DFT results

| Crystal | Symmetry | Case | Functional | Remark | Result |
|---|---|---|---|---|---|
| C10H5ClO3 | P-1 | at 6 GPa | r2SCAN+D3(BJ) | doubtful | harmonic mean of the directional hole effective masses 6.690 m_e |
| rhombohedral Al4Ga3P6N | R3m | - | PET-MAD-S 1.6 (machine-learned potential) | - | bulk modulus B 87 GPa |
| Sc2Pt6B | Fm-3m | - | SevenNet-0 (machine-learned potential) | without LO-TO splitting | highest-frequency Γ mode without LO–TO splitting 459 cm⁻¹ |
| hexagonal Al4MgSr | P6/mmm | lattice parameters set to SrMgGa4 values | DFT-LDA | - | density of states N(E) averaged over approximately E_F ± 0.2 eV 0.402 states/eV per atom |